DFT results

compound & space group & case & functional & result & expt. \\
\hline
monoclinic Ba$_3$P & C2/m & - & DFT (LDA) & volume 48 Å³ per atom & - \\
orthorhombic BaO$_3$Ti & Cmc2$_1$ & - & r²SCAN, of the electrons alone, at long wavelengths & birefringence 0.114; refractive index 2.272 & BaO3Ti (P4mm): size of the birefringence 0.056 (single crystal, at 546 nm, 298 K); BaO3Ti (perovskite, P4mm): refractive index 2.4 \\
tetragonal Ba$_4$La$_2$Zn & I4/mmm & - & DFT-r2SCAN & energy of formation 0.0 eV per atom & - \\
hexagonal Ag$_3$Sn & P6$_3$/mmc & - & r²SCAN+rVV10 & density 9.94 g/cm³; energy above competing phases 3 meV/atom; cohesive energy 3.24 eV/atom; states at Fermi level 0.26 per eV per atom & Ag3Sn (Pmmn): density 9.83 g/cm³ (aged filings) \\
FeO$_4$V-IV & - & start: r²SCAN & spin-polarised G0W0 from r²SCAN & margin from the conduction edge up to the lowest empty d level by G0W0 from r2SCAN 0.00 eV & - \\
monoclinic Cu$_5$O$_{10}$Ta$_3$ & C2/m & - & r²SCAN+U & volume 14 Å³ per atom & - \\
cubic Be$_4$Cu$_3$Ni & Im-3m & - & DFT-r2SCAN & shear modulus 81 GPa; Young's modulus 209 GPa & - \\
hexagonal AlNTi$_2$ & P6$_3$/mmc & - & DFT-r2SCAN & volume 13 Å³ per atom & - \\